According to transition-state theory on rev-vdW-DF2//r2SCAN+rVV10, the reaction O-[C3H9Si]* + MoCl5 → O-MoCl4* + [C3H9Si]Cl at a full inhibitor layer of (dimethylamino)trimethylsilane (bound by SiMe3(NMe2) + H* → SiC3H9* + C2H7N; 3.1 per nm²), less one molecule per cell, on hydroxylated monoclinic HfO2(-111) slab with a terminal OH density of 2.3 nm⁻² and a bridging OH density of 2.3 nm⁻² (in-plane cell area 1.31 nm², pressure of the gas 10 Pa) (remark: not checked against measurements; other bonds change too; the reference layer relaxed to a lower form; with estimated vibrations) has a log10[k(400 °C)/s⁻¹] for the adsorbed precursor state reacting of 7.3.